{"compound": "Zr2Ti2Nb2Ni9", "space_group": "P1", "method": "MACE-MPA-0 (machine-learned potential)", "mixing enthalpy with respect to Cm Ti2Nb4Ni9 and Cm Zr4Ti2Ni9 [meV per atom]": 2.413}